{"compound": "In3Ga3SbP5", "space_group": "P31m, trigonal", "method": "DFT (PBEsol)", "density ρ [g/cc]": 4.801, "mean NN distance [Å]": 2.432, "unit-cell parameter a [Å]": 7.034, "lattice constant c [Å]": 6.702, "average bond length from Sb to its 4 closest atoms [Å]": 2.693, "average bond length from P to its 4 closest atoms [Å]": 2.461}
{"compound": "orthorhombic TNSe", "system": "isolated sheet, 2 layers", "method": "PBE+D3(BJ)", "cleaving energy [J m⁻²]": 0.51}
{"compound": "MgPb4SnSe2S4", "space_group": "Pm, monoclinic", "method": "PET-OMAD-S (machine-learned potential)", "bulk modulus B [GPa]": 53}
{"compound": "LaAuAl3", "space_group": "I4mm, tetragonal", "method": "DFT (PBE)", "heat of formation [eV atom⁻¹]": -0.67}
{"compound": "InGaS2", "space_group": "Pmn21", "system": "(100) surface, 3.8 Å film", "method": "HSE06@PBE", "calculated band gap [eV]": 1.90}
{"compound": "(10-10)-oriented SiNb2N3 surface", "space_group": "P-3m1, trigonal", "system": "9.9 Å film", "method": "PET-OMAD-S (machine-learned potential)", "E_surf [J m⁻²]": 1.37}
{"compound": "FePTe3", "system": "sheet", "method": "hybrid DFT (HSE06)", "calculated band gap [eV]": 1.15}
{"compound": "BiSbTe3", "space_group": "P2/m", "system": "sheet, 1 layer", "method": "optB88-vdW", "electron affinity [eV]": 4.47}